Calculated properties

α-cristobalite SiO2(101) with 4.9 single silanols per nm², reaction Y-O-H* + HfCl4 → Y-O-HfCl3* + HCl (next cycle's ligand exchange; following O-H* + YCp3 → O-Y(C5H5)2* + CpH and then O-Y(C5H5)2* + H2O → O-Y(C5H5)(OH)* + CpH and then O-Y(C5H5)(OH)* + H2O → O-Y(OH)2* + CpH; the grafted Y is bonded to three O and one OH of the surface), 1.63 nm² cell
functional: ωB97M-V//r2SCAN+rVV10
remark: r2SCAN+rVV10 missed its lab check on barriers; a surface group had already gained or lost an atom, unlike in the equation; no saddle was found; the starting fragment isn't quite the equation's
transition-state energy relative to the adsorbed state: 2.02 eV

H-covered Si(001)-(2×1) with rebonded SB step edges, apart from the reacting sites, reaction C2H2(g) → C2H2* (addition to dangling bonds; one C atom bonds to each site) at the two atoms of the upper terrace's last dimer (bare Si and bare Si), 4.73 nm² cell
functional: r2SCAN+rVV10
remark: this method missed its lab check on barriers
transition-state energy relative to the adsorbed state: 0.05 eV
ΔE‡ measured from the infinitely separated reactants: -0.77 eV
backward reaction barrier: 2.33 eV
overall activation energy, largest rise from any state to a later one: 0.05 eV

Si0.5Ge0.5(001) 2×1 surface under H coverage, reaction H* + H* → H2(g) (recombinative desorption) at the two atoms of one dimer (Si-H and Si-H), 2.46 nm² cell
functional: RPBE//r2SCAN+rVV10
remark: r2SCAN+rVV10 missed its lab check on barriers; one random arrangement of the alloy
activation energy: 2.49 eV
backward barrier from the adsorbed products: 0.73 eV

adsorbate-free amorphous HfO2, etch step CH2F2(g) → CH2F (on 1 Hf and 1 O) + F (on 1 Hf) (CH2F2 breaking its C-F bond), 1.19 nm² cell
functional: r2SCAN+rVV10
remark: not checked against measurements; one patch of a glass that a learned potential made
ΔE‡ relative to the adsorbed state: 0.67 eV
relative energy of the transition state, with the separated reactants as zero: -0.30 eV
backward reaction barrier: 2.76 eV

β-Si3N4(0001) with 6.0 NH2 and 6.0 NH per nm², reaction N-H* + SiMe3Cl → N-SiMe2Cl* + CH4 (first ligand exchange), 1.50 nm² cell
functional: r2SCAN+rVV10
remark: this method missed its lab check on barriers; a higher saddle may lie on the way
transition-state energy relative to the adsorbed state: 2.22 eV
ΔE‡ measured from the infinitely separated reactants: 1.78 eV
backward barrier from the adsorbed products: 3.01 eV
effective energy barrier including the desorption step (largest climb from any state to any later state): 2.22 eV